{"formula": "CsO₆TaTe", "sg": "P312", "xc": "r2SCAN", "Cs 5p orbital occupancy per atom": 6.0, "centroid of the occupied Cs 5p PDOS (E_VBM = 0) [eV]": -5.22, "Ta 5d orbital occupancy per atom": 2.3, "centroid of the occupied Ta 5d PDOS (E_VBM = 0) [eV]": -3.24, "Te 5s orbital occupancy per atom": 0.7, "centroid of the occupied Te 5s PDOS (E_VBM = 0) [eV]": -8.83}
{"formula": "AsBa₂BiPd₆", "sg": "R3̄m", "xc": "r2SCAN", "Ba 5p orbital occupancy per atom": 6.0, "occupied Ba 5p band center relative to the Fermi level [eV]": -13.90, "Pd 4d orbital occupancy per atom": 9.4, "occupied Pd 4d band center relative to the Fermi level [eV]": -2.74, "Bi 6s orbital occupancy per atom": 1.6, "occupied Bi 6s band center relative to the Fermi level [eV]": -11.72}
{"formula": "C₂CrLaMn", "sg": "I4̄m2", "xc": "r2SCAN", "La 5d orbital occupancy per atom": 2.0, "La 4f orbital occupancy per atom": 0.2, "occupied La 4f band center relative to the Fermi level [eV]": -1.87, "Cr 3d orbital occupancy per atom": 5.0, "occupied Cr 3d band center relative to the Fermi level [eV]": -2.62, "Mn 3d orbital occupancy per atom": 5.6}
{"formula": "YPdAl4Ge2", "sg": "R-3m", "xc": "r2SCAN", "Y 4d orbital occupancy per atom": 2.0, "occupied Y 4d band center relative to the Fermi level [eV]": -2.94, "Pd 4d orbital occupancy per atom": 9.3, "occupied Pd 4d band center relative to the Fermi level [eV]": -4.77, "Al 3p orbital occupancy per atom": 2.0, "occupied Al 3p band center relative to the Fermi level [eV]": -4.03}
{"formula": "ClHoO₄W", "sg": "C2/m", "xc": "r2SCAN", "Ho 5d orbital occupancy per atom": 1.2, "centroid of the occupied Ho 5d PDOS (E_VBM = 0) [eV]": -3.31, "W 5d orbital occupancy per atom": 3.1, "centroid of the occupied W 5d PDOS (E_VBM = 0) [eV]": -4.58, "O 2p orbital occupancy per atom": 4.8, "centroid of the occupied O 2p PDOS (E_VBM = 0) [eV]": -3.04}
{"formula": "CoGa₅Rh₆", "sg": "Immm", "xc": "r2SCAN", "Ga 4p orbital occupancy per atom": 2.1, "occupied Ga 4p band center relative to the Fermi level [eV]": -4.62}
{"formula": "C₉H₄I₂OS₂", "sg": "P2₁/c", "xc": "r²SCAN+rVV10", "C 2p orbital occupancy per atom": 2.7, "centroid of the occupied C 2p PDOS (E_VBM = 0) [eV]": -4.72, "H 1s orbital occupancy per atom": 0.7, "centroid of the occupied H 1s PDOS (E_VBM = 0) [eV]": -6.35, "O 2p orbital occupancy per atom": 4.6, "centroid of the occupied O 2p PDOS (E_VBM = 0) [eV]": -3.50}
{"formula": "Y2Ga3Sn3", "sg": "Pmmm", "xc": "r2SCAN", "Sn 5s orbital occupancy per atom": 1.4, "occupied Sn 5s band center relative to the Fermi level [eV]": -7.33, "Sn 5p orbital occupancy per atom": 2.5, "occupied Sn 5p band center relative to the Fermi level [eV]": -3.22}
{"formula": "As₁₂BaIr₄", "sg": "Im3̄", "xc": "r2SCAN", "Ba 5p orbital occupancy per atom": 5.9, "occupied Ba 5p band center relative to the Fermi level [eV]": -14.52, "Ir 5d orbital occupancy per atom": 7.8, "occupied Ir 5d band center relative to the Fermi level [eV]": -4.28, "As 4s orbital occupancy per atom": 1.7, "occupied As 4s band center relative to the Fermi level [eV]": -12.33}
{"formula": "CCe₃Cl₅", "sg": "C2/c", "xc": "r²SCAN+U", "Ce 5d orbital occupancy per atom": 1.7, "Ce 4f orbital occupancy per atom": 1.2, "centroid of the occupied Ce 4f PDOS (E_VBM = 0) [eV]": -0.40, "C 2p orbital occupancy per atom": 3.1, "centroid of the occupied C 2p PDOS (E_VBM = 0) [eV]": -1.12, "Cl 3p orbital occupancy per atom": 5.4}
{"formula": "AsBaBiPd₂", "sg": "P2₁/m", "xc": "r2SCAN", "Ba 5p orbital occupancy per atom": 6.0, "occupied Ba 5p band center relative to the Fermi level [eV]": -13.49, "Pd 4d orbital occupancy per atom": 9.3, "occupied Pd 4d band center relative to the Fermi level [eV]": -3.06, "Bi 6s orbital occupancy per atom": 1.8, "occupied Bi 6s band center relative to the Fermi level [eV]": -11.18}
{"formula": "Au₄Cu₃Ga₂", "sg": "C2/m", "xc": "r2SCAN", "Ga 4p orbital occupancy per atom": 2.6, "occupied Ga 4p band center relative to the Fermi level [eV]": -4.32}
{"formula": "MgV₄O₁₀·4H₂O", "sg": "P1̄", "xc": "r²SCAN+U", "V 3d orbital occupancy per atom": 3.0, "centroid of the occupied V 3d PDOS (E_VBM = 0) [eV]": -4.20, "O 2p orbital occupancy per atom": 4.9, "centroid of the occupied O 2p PDOS (E_VBM = 0) [eV]": -4.06, "H 1s orbital occupancy per atom": 0.3, "centroid of the occupied H 1s PDOS (E_VBM = 0) [eV]": -8.28}
{"formula": "Sr₄CmTi₅O₁₅", "sg": "C2/m", "xc": "r²SCAN+U", "O 2p orbital occupancy per atom": 5.0, "occupied O 2p band center relative to the Fermi level [eV]": -5.27}
{"formula": "GaMn₂Ta", "sg": "Fm3̄m", "xc": "r2SCAN", "Mn 3d orbital occupancy per atom": 5.7, "occupied Mn 3d band center relative to the Fermi level [eV]": -2.58, "Ta 5d orbital occupancy per atom": 4.2, "occupied Ta 5d band center relative to the Fermi level [eV]": -2.45, "Ga 4s orbital occupancy per atom": 1.2, "occupied Ga 4s band center relative to the Fermi level [eV]": -7.64}
{"formula": "Mo₃NbTi₂", "sg": "Imma", "xc": "r2SCAN", "Ti 3d orbital occupancy per atom": 2.8, "occupied Ti 3d band center relative to the Fermi level [eV]": -1.40, "Nb 4d orbital occupancy per atom": 4.3, "occupied Nb 4d band center relative to the Fermi level [eV]": -2.12, "Mo 4d orbital occupancy per atom": 5.4, "occupied Mo 4d band center relative to the Fermi level [eV]": -1.79}